crystal	space group	system	functional	remark	result
L12 PtCu3(111) surface	-	10.6-Å-thick slab	SCAN	-	density of states within about 0.2 eV of the Fermi level 0.390 states/eV per atom
NbAlO4(010) surface	Pbcn, No. 60	11.3-Å-thick slab	PBEsol	-	electron affinity 4.1 eV
Y2H6P3F3	P321, No. 150	neutral fluorine vacancy defect (Vac_F), 42-atom supercell	r2SCAN	-	computed widest gap near the Fermi level 1.745 eV; computed gap between filled and empty levels 1.075 eV
NaCuO	I4/mmm	neutral O vacancy, 36-atom cell, from the pure elements	PBE+D3(BJ)	doubtful: it includes the strain energy of another functional's geometry	formation energy 4.1 eV